Calculated properties

| Compound | Space group | Theory | Enthalpy of formation [eV atom⁻¹] |
|---|---|---|---|
| WTe | P63/m | r2SCAN+rVV10 | 0.0 |